HSE run on monoclinic Pb₃Se₅Zn₂ [No. 12] finished: computed smallest direct gap = 0.622 eV